Calculated properties

We ran r2SCAN on Y interstitial in a-AlN (charge state +3, ground-state site in each structural model, averaged over models) (remark: this method missed its lab check; a learned potential made the glass) and found that its nearest-neighbor distance of Y is 2.24 Å.